DFT results

When the gas-phase reaction H2O + cyclo[OSiH2OSiH2OSiH2] → HOSiH2OSiH2OSiH2OH (second reactant: a molecular model of a siloxane ring of three Si; surface modeled: silica) is calculated with transition-state theory with Eckart tunneling on CCSD(T)//ωB97X-D3(BJ) (remark: not checked against measurements), the log10 k_HPL at 100 °C (k in cm³/molecule/s) is -28.9, the log10 k_HPL at 200 °C (k in cm³/molecule/s) is -25.5, the log10 k_HPL at 300 °C (k in cm³/molecule/s) is -23.2 and the log10 k_HPL at 400 °C (k in cm³/molecule/s) is -21.6.
We ran transition-state theory with Eckart tunneling on ωB97M-V//ωB97X-D3(BJ) on the vapor-phase reaction of SiCl(CH3)3 with SiH3N(CH3)2 to form SiCl(CH3)2(N(CH3)2) and SiH3CH3 (remark: not checked against measurements) and found that its log10 k_HPL at 100 °C (k in cm³/molecule/s) is -41.0, its log10 k_HPL at 200 °C (k in cm³/molecule/s) is -35.9, its log10 k_HPL at 300 °C (k in cm³/molecule/s) is -32.5 and its log10 k_HPL at 400 °C (k in cm³/molecule/s) is -30.1.
We ran transition-state theory with Eckart tunneling on r2SCAN-D4//ωB97X-D3(BJ) on the gas-phase reaction HfCl4 + Si(NH2)4 → Hf(NH2)Cl3 + SiCl(NH2)3 (second reactant: a molecular model of an amino group; surface modeled: silicon nitride) (remark: not checked against measurements; the pair has a much lower bound form, so the molecule may stay on the site instead; another of the model's groups binds in the highest saddle, which may lie too low; overstated, as the saddle lies below the reactants; the pair may be trapped as a complex) and found that its log10 k_HPL at 100 °C (k in cm³/molecule/s) is -13.9, its log10 k_HPL at 200 °C (k in cm³/molecule/s) is -14.4, its log10 k_HPL at 300 °C (k in cm³/molecule/s) is -14.7 and its log10 k_HPL at 400 °C (k in cm³/molecule/s) is -14.9.
We ran transition-state theory with Eckart tunneling on ωB97M-V//ωB97X-D3(BJ) on the gas-phase protolysis SiCl(CH3)3 + N2H4 → SiCl(CH3)2(NHNH2) + CH4 (remark: this method missed its lab check on rates) and found that its log10 k_HPL at 100 °C (k in cm³/molecule/s) is -44.6, its log10 k_HPL at 200 °C (k in cm³/molecule/s) is -38.4, its log10 k_HPL at 300 °C (k in cm³/molecule/s) is -34.2 and its log10 k_HPL at 400 °C (k in cm³/molecule/s) is -31.3.